B3 BeS was studied in r2SCAN meta-GGA, where its highest Gamma-point phonon wavenumber of the calculated cell equals 664.4 1/cm.

SrMg3Se4 [Pm-3m] was studied in DFT (PBEsol), where its highest Gamma-point phonon wavenumber of the calculated cell equals 245.6 1/cm and its energy of mixing ΔE_mix (reference states: MgSe and SrSe, both in space group Fm-3m) equals 135.3 meV/atom.

Within Stillinger-Weber (force field), Zn2SeS [P-4m2, #115] is found to have a highest Gamma-point phonon wavenumber of the calculated cell of 440.7 1/cm and an energy of mixing ΔE_mix (reference states: ZnS and ZnSe, both in space group F-43m) of 10.14 meV/atom.

Within DFT (PBE), GeC3 [P-4m2] is found to have a highest Gamma-point phonon wavenumber of the calculated cell of 1012 1/cm.

ScInGaN3 [Cm] was studied in PET-MAD-S 1.6+D3(BJ) (machine-learned potential), where its highest Gamma-point phonon wavenumber of the calculated cell equals 686.1 1/cm.

Within DFT (PBE), KBa2AsBr2 [Amm2, #38] is found to have a highest Gamma-point phonon wavenumber of the calculated cell of 162.5 1/cm.

Within MACE-MPA-0 (machine-learned potential), Cd2Al4S7O [R3m, #160] is found to have a highest Gamma-point phonon wavenumber of the calculated cell of 435.1 1/cm and an energy of mixing ΔE_mix (reference states: CdAl2O4 and CdAl2S4, both in space group Fd-3m) of 87.98 meV/atom.

A sheet of AlGa5Te3Se3 was studied in DFT (PBE), where its highest Gamma-point phonon wavenumber of the calculated cell equals 369.4 1/cm.